According to ωB97M-V/SMD//B3LYP-D4, the first intermediate in the aqueous cleavage of the Si-O bond of Si(OH)3-OGe(OH)3 (a cluster model of SiGe's oxide) by HF with H3O⁺ (3 further explicit waters, etchant at 1 mol/L, its parts already together, associative path; at this point: adduct) has a Wiberg bond index of the Si–O bond to the leaving group of 0.46, an IAO partial charge of the central Si of 1.92 e, an IAO-derived partial atomic charge on the O being displaced of -0.90 e and a Wiberg bond order of the new Si–F bond of 0.51.